Computed values

formula & system & functional & remark & RA_↑ [fΩ m²] & AR_↓ [fΩ m²] \\
\hline
Mn_Ru at the Σ5(210)[001] STGB in RuAl (CsCl structure) & solute coverage of 2.51 nm⁻² & LDA + Landauer transport & the same calculation in r2SCAN missed its lab check on pure metals' clean boundaries; what a magnetic solute adds depends strongly on the functional; may not be converged & 3.87 & 4.12 \\
Ru-decorated Σ13 [-111](431) symmetrical tilt boundary in fcc copper & substitutional at Cu site, 1.02 solute atoms/nm² & LDA + Landauer transport & the same calculation in r2SCAN missed its lab check on pure metals' clean boundaries; what a magnetic solute adds depends strongly on the functional; the functionals differ on the solute's moment; may not be converged; its magnetic state is unsure & 0.600 & 0.600 \\
manganese occupying nickel sites at a Σ7 (321)/[-111] symmetrical tilt boundary in NiAl with the CsCl structure & solute coverage of 3.26 nm⁻² & r²SCAN + Landauer transport & this method missed its lab check on pure metals' clean boundaries; the functionals differ widely on the added resistance; what a magnetic solute adds depends strongly on the functional; may not be converged & 1.30 & 1.95 \\